First-principles data

GGA-PBE run on Mg3ZnO4 (space group R-3m), +1% uniaxial strain along [0001] finished: E(ε) − E(0) = 0.838 meV/atom